Computed values

1. orthorhombic TaW3Se8 (space group Imm2), +1.5% axial strain along [100] at fixed cross-section: LDA density of states within about 0.4 eV of the Fermi level 0.280 states/eV per atom
2. cubic Ni2AgS4 (space group Fd-3m): r2SCAN density of states within about 0.4 eV of the Fermi level 0.603 states/eV per atom
3. tetragonal TiMoHfO9 (space group P4mm): HISS (remark: doubtful: the cell isn't fully relaxed) density of states within about 0.4 eV of the Fermi level 0.162 states/eV per atom, spin polarisation near the Fermi level -98.55 %, largest spin moment on one atom 1.529 μB
4. monoclinic Y6As2Sb3Bi (space group C2/m): HSE06 density of states within about 0.4 eV of the Fermi level 0.092 states/eV per atom
5. tetragonal MnFe5Ni2 (space group P42/mmc): PBEsol density of states within about 0.4 eV of the Fermi level 1.358 states/eV per atom, spin polarisation near the Fermi level -23.57 %, largest spin moment on one atom 2.395 μB, energy relative to the I4/mmm order -8.394 meV/atom
6. Fe2Pd12ZnHg (space group I4/mmm), spins alternating (101) planes: r2SCAN density of states within about 0.4 eV of the Fermi level 0.877 states/eV per atom, largest spin moment on one atom 3.532 μB
7. orthorhombic MoCu (space group Pnma): r2SCAN density of states within about 0.4 eV of the Fermi level 0.641 states/eV per atom, energy relative to the Pmma structure 10.17 meV/atom
8. Ni9InSn2 (space group P4/mmm): MVS density of states within about 0.4 eV of the Fermi level 0.832 states/eV per atom, spin polarisation near the Fermi level -34.18 %, largest spin moment on one atom 0.354 μB